DFT results

Task: estimate the r2SCAN result for the orthorhombic ordered Cs₀.₇₅Na₀.₂₅Te (010) surface (space group Immm) (6.5 Å thick layer).
Answer: γ_surf 0.20 J/m²